First-principles data

TlRbLi2TeSe (Pm), superlattice with a 4 + 4 repeat by PBEsol => mean electron mass 0.48 m_e
ZrSnO4 (P-421m), superlattice with a 2 + 2 repeat by SCAN+rVV10 => mean electron mass 0.69 m_e
CdHgC2N4 (R-3m), superlattice with a 1 + 1 repeat by MS-PBEl => mean electron mass 0.62 m_e
SrCaMo2O8 (I-4), superlattice with a 1 + 1 repeat by r²SCAN+rVV10 => mean electron mass 2.71 m_e
dialuminum tritelluride (I41md) by PBEsol => mean electron mass 0.36 m_e
Cs2PtH2 (I4/mmm) by vdW-DF2 => mean electron mass 0.40 m_e
Ca2Sn4Se3S3 (P2/c), superlattice with a 2 + 2 repeat by LDA (remark: doubtful: the gap is so narrow that the bands may be inverted) => mean electron mass 0.14 m_e
CdHgS2 (R3m) by r2SCAN => mean electron mass 0.06 m_e
β-CuCNS (P63mc) by r²SCAN-L => mean electron mass 0.83 m_e
Na2SrSe2 (P-3m1) by HSE06 => mean electron mass 0.24 m_e
Ag2ScAlO4 (P2/c), superlattice with a 2 + 2 repeat by r2SCAN => mean electron mass 0.54 m_e
SnPbO2 (Pmn21), superlattice with a 2 + 2 repeat by LDA => mean electron mass 0.36 m_e